First-principles data

Calculations on the (211) surface of Tl2SnGeTe4 in I-42m with r2SCAN yield an E_surf of 0.16 J/m².